Calculated properties

We ran r2SCAN + a Boltzmann size-effect model on GaAuLi₂ (F-43m) ((111) surface orientation, [10-1] transport direction, no grain boundaries, purely diffuse surface scattering) (remark: not checked against measurements; its bulk resistivity comes from a calculation that missed its lab check) and found that its film resistivity ρ at t = 5 nm, T = 295 K is 17.1 μΩ-cm, its film resistivity ρ at t = 10 nm, T = 295 K is 12.8 μΩ-cm and its film resistivity ρ at t = 20 nm, T = 295 K is 10.5 μΩ-cm.
When hcp elemental magnesium (P6₃/mmc) ((11-20) surface orientation, [0001] transport direction, no grain boundaries, purely diffuse surface scattering) is calculated with r2SCAN + a Boltzmann size-effect model, the film resistivity ρ at t = 5 nm, T = 295 K is 10.7 μΩ-cm, the film resistivity ρ at t = 10 nm, T = 295 K is 7.40 μΩ-cm and the film resistivity ρ at t = 20 nm, T = 295 K is 5.54 μΩ-cm.